First-principles data

| Crystal | System | Theory | Remark | Thermochemical threshold energy at 0 K [eV] |
|---|---|---|---|---|
| gas-phase dissociative ionization e⁻ + TiCp(NMe2) → TiCp + NMe2⁺ (rearranged) + 2 e⁻ | - | CCSD(T)//ωB97X-D3(BJ) | not checked against measurements; a ground state's spin is unsure | 9.57 |
| the gas-phase dissociative ionization e⁻ + VCl3(NiPr2) → VCl2(NiPr2) + Cl⁺ + 2 e⁻ | - | ωB97M-V//ωB97X-D3(BJ) | not checked against measurements | 16.08 |
| gas-phase dissociative ionization e⁻ + MnEt(CO)4 → MnEt(CO)3⁺ (rearranged) + CO + 2 e⁻ | - | ωB97M-V//ωB97X-D3(BJ) | not checked against measurements; far from the other functionals; a ground state's spin is unsure | 8.20 |
| gas-phase dissociative electron attachment e⁻ + La(NH2)(NEtMe)2 → La(NEtMe)2⁻ + NH2 | - | r2SCAN-D4//ωB97X-D3(BJ) | not checked against measurements | 3.36 |
| gas-phase dissociative ionization e⁻ + RhCp(NH3) → RhCp⁺ + NH3 + 2 e⁻ | - | CCSD(T)//ωB97X-D3(BJ) | not checked against measurements | 7.61 |
| gas-phase dissociative ionization e⁻ + Ru(acac)2(cod) → Ru(acac)2⁺ + cod + 2 e⁻ | acac: acetylacetonato, cod: 1,5-cyclooctadiene | ωB97M-V//ωB97X-D3(BJ) | not checked against measurements | 8.80 |
| the gas-phase dissociative ionization e⁻ + ScCp2H → ScCpH + Cp⁺ + 2 e⁻ | - | PBE0-D3(BJ)//ωB97X-D3(BJ) | not checked against measurements | 12.58 |
| the gas-phase dissociative electron attachment e⁻ + ScCl3(NMe3) → ScCl2(NMe3)⁻ + Cl | - | r2SCAN-D4//ωB97X-D3(BJ) | not checked against measurements; a ground state's spin is unsure | 5.19 |
| gas-phase dissociative ionization e⁻ + WCl4(OiPr)2 → WCl4(OiPr)⁺ + OiPr + 2 e⁻ | - | r2SCAN-D4//ωB97X-D3(BJ) | not checked against measurements | 10.72 |
| gas-phase dissociative electron attachment e⁻ + La(allyl)3 → La(allyl)2 + allyl⁻ | - | r2SCAN-D4//ωB97X-D3(BJ) | not checked against measurements | 2.39 |
| gas-phase dissociative ionization e⁻ + Ti(SiH3)(NMe2)3 → Ti(NMe2)3⁺ + SiH3 + 2 e⁻ | - | ωB97M-V//ωB97X-D3(BJ) | not checked against measurements | 8.15 |
| gas-phase ion-pair formation e⁻ + NbCl4(NEtMe) → NbCl3(NEtMe)⁺ + Cl⁻ + e⁻ | - | B2GP-PLYP-D3(BJ)//ωB97X-D3(BJ) | not checked against measurements | 6.42 |
| gas-phase dissociative ionization e⁻ + Ti(OMe)3(OSiMe3) → Ti(OMe)2(OSiMe3)⁺ + OCH3 + 2 e⁻ | - | B2GP-PLYP-D3(BJ)//ωB97X-D3(BJ) | not checked against measurements | 10.59 |
| the gas-phase dissociative ionization e⁻ + YCl2(NMe2) → YCl(NMe2) + Cl⁺ + 2 e⁻ | - | r2SCAN-D4//ωB97X-D3(BJ) | not checked against measurements | 18.43 |
| gas-phase dissociative ionization e⁻ + Pd(OH)(dmap) → Pd(dmap)⁺ + OH + 2 e⁻ | dmap: 1-dimethylamino-2-propoxo | ωB97M-V//ωB97X-D3(BJ) | not checked against measurements | 9.68 |
| gas-phase ion-pair formation e⁻ + Ti(tBu)(OMe)3 → Ti(OMe)3⁻ + tBu⁺ + e⁻ | - | ωB97M-V//ωB97X-D3(BJ) | not checked against measurements | 8.52 |